Simulation summary

stishovite (SiO2), (110)-oriented surface, d_slab = 14.7 Å by BKS (force field) → surface energy 2.94 J/m² [experiment: SiO2 (amorphous): mean surface energy = 0.26 J/m² (296 K, total surface energy, anhydrous, heat of solution)]